Calculated properties

formula & case & functional & remark & result \\
\hline
amorphous Ga-Zn mixed oxide with a molar Ga-to-Zn ratio of 5:1 & O atom (neighbours Ga at 1.80 Å (which has 4 O), Ga at 1.80 Å (4 O); 2.58 Å from the defect) at an O vacancy with one H 2.9 Å away (charge -1; as H on metal; the missing O was bonded to 3 Ga; the metals nearest to the vacant site are Ga at 1.5 Å, Ga at 1.6 Å, Ga at 2.1 Å, Ga at 3.1 Å and Ga at 3.5 Å) & HSE06 ΔSCF on r2SCAN geometries & not checked against measurements; a learned potential made the glass; metals trap two of the electrons; without the cell's charged background, about 0.2 eV higher per unit of positive charge & ΔBE(O 1s) relative to the O mean in the defect-free film -0.76 eV \\
monoclinic HfO$_2$($\bar{1}$11) fluorinated to 18.3 F atoms/nm² & O atom (bonded to O, and to Hf of the surface) of intact adsorbed O3, θ = 0.76 nm⁻² & r2SCAN ΔSCF on r2SCAN+rVV10 geometries & not checked against measurements; the surface is metastable, as it has a lower form; less sure, as electrons probably drifted into a level that the hole pulls down & O 1s binding energy minus that of O bonded to O in gaseous O$_3$ -1.51 eV; O 1s final-state shift with respect to O bound to O in gas-phase O$_3$ -3.24 eV \\